Compound; Space group; System; Method; Remark; Result
ZrHfO4; Pc; H_i-Ti_Hf pair, polar orthorhombic phase, Hf and Zr in alternate (001) planes, charge -3, spin 1, about C1 symmetry, nucleus: Zr with 7 O at 2.07 to 2.34 Å, 3.4 Å from the atom with the most spin; PBEsol on HSE06 geometries; not checked against measurements; ⁹¹Zr nuclear quadrupole coupling constant (NQCC) 19.8 MHz
monoclinic ZrO2; P2_1/c; Si_Zr-Al_Zr pair, charge 0, spin 1/2, about C1 symmetry, nucleus: Zr with 7 O at 2.04 to 2.36 Å, 2.16 Å from the atom with the most spin; PBEsol on HSE06 geometries; a lower, rearranged state exists; "⁹¹Zr nuclear quadrupole coupling constant (NQCC) 28.1 MHz; N↑ − N↓ in the atom's Voronoi cell -0.003 electrons"